Calculated properties

[PBEsol+D3(BJ)] In₇AlAs₅Sb₃ (space group Pm), neutral In monovacancy (V(In)) (site 7 of 7), 32 atoms per supercell, pure elements as reference (remark: doubtful: it includes the strain energy of another functional's geometry): defect formation enthalpy ΔH_f = 2.6 eV
[HSE06 hybrid DFT] CaY3Si8 (space group P-4m2), neutral Y vacancy (site 2 of 2), 48-atom cell, from the pure elements (remark: doubtful: it includes the strain energy of another functional's geometry): defect formation enthalpy ΔH_f = 3.2 eV
[PET-OMAD-S (machine-learned potential)] ScTi2PtN (space group I4/mcm), neutral Sc vacancy, 30-atom cell, from the pure elements: defect formation enthalpy ΔH_f = 3.9 eV
[r2SCAN meta-GGA] TaNbAl₂ (space group P4/mmm), neutral Nb monovacancy (V(Nb)), 32 atoms per supercell, pure elements as reference: defect formation enthalpy ΔH_f = 2.0 eV